Crystal, System, Functional, Remark, Result
alpha-cristobalite SiO2 (101) surface carrying 4.9 × 10¹⁴ single silanols/cm², "band of the Si-O stretch of OH bonded to Si (mixed with the motion of the slab's own bonds; the 2nd highest in wavenumber of 3 such; one mode per cell) at the reacting site after the step O-H* + Si(nPr)(OMe)3 → O-Si(nPr)(OMe)2* + MeOH, simulation cell of 1.6 nm²", PBEsol, "not checked against measurements; the product may have lower forms; rough, from few k-points", IR band intensity per simulation cell (sum over both field directions parallel to the surface) 130 km/mol
hydroxylated (-111) surface of monoclinic HfO2 with 2.3 terminal OH/nm² and 2.3 bridging OH/nm², "band of the O-H stretch of hydrogen-bonded OH bonded to two Hf (the higher in wavenumber of 2 such; one mode per cell) at the reacting site after the step O-H* + WF6 → O-WF5* + HF, simulation cell of 1.3 nm²", rev-vdW-DF2, not checked against measurements; the product may have lower forms, "integrated IR absorption intensity per cell, polarised along the surface normal 83 km/mol"
"Si (001) (2×1 phase, H-capped elsewhere)", "band of the wag of SiH2 bonded to C and Cl (one mode per cell) at the reacting site after the step SiH2Cl2(g) → SiH2Cl* + Cl* (at the two atoms of one dimer (bare Si and bare C)), simulation cell of 2.4 nm²", rev-vdW-DF2, not checked against measurements; the product may have lower forms, "integrated IR absorption intensity per cell, polarised along the surface normal 73 km/mol"
β-Si3N4(0001) with surface densities of 6.0 nm⁻² for NH2 and 6.0 nm⁻² for NH, "band of the rock of NH2 bonded to Si (7 modes per cell) at the reacting site before the step N-H* + MoCl5 → N-MoCl4* + HCl, simulation cell of 1.5 nm²", PBEsol, not checked against measurements, "integrated IR absorption intensity per cell, polarised along the surface normal 5.1 km/mol"
H-terminated Ge(100)-(2×1) (one H per dimer atom), "band of the Ge-H stretch of GeH bonded to three Ge (3 modes per cell) at the reacting site before the step Ge-H* + MoO2Cl2 → Ge-MoO2Cl* + HCl, simulation cell of 1.3 nm²", r2SCAN+rVV10, "not checked against measurements; this method's intensities are noisy on Si and Ge, and weak ones by twofold or more", "integrated IR absorption intensity per cell, polarised along the surface normal 88 km/mol"
"hydroxylated α-Al2O3(0001), with 15.3 bridging OH per nm²", "band of the umbrella of CH3 bonded to Si (2 modes per cell) at the reacting site after the step O-H* + SiMe2(NMe2)2 → O-SiMe2(NMe2)* + HNMe2, 1.4 nm² cell", PBEsol, "not checked against measurements; the product may have lower forms; rough, from few k-points", IR band intensity per simulation cell (sum over both field directions parallel to the surface) 41 km/mol
(10-10) face of AlN whose topmost Al atoms each carry one NH2 and whose topmost N atoms each carry one H, "band of the symmetric N-H stretch of NH2 bonded to Al and Hf (one mode per cell) at the reacting site after the step N-H* + HfCl4 → N-HfCl3* + HCl, simulation cell of 0.9 nm²", PBEsol, not checked against measurements; the product may have lower forms, "integrated IR absorption intensity per cell, polarised along the surface normal 2.3 km/mol"